Calculated properties

We ran r²SCAN with spin–orbit coupling on electrons in the conduction band of 2H-copper gallium oxide and found that its Seebeck coefficient α for a doping density of 1e+18/cm³ at 900 K is -544 uV/K, its Seebeck coefficient α for a doping density of 1e+19/cm³ at 900 K is -352 uV/K and its Seebeck coefficient α for a doping density of 1e+20/cm³ at 900 K is -171 uV/K.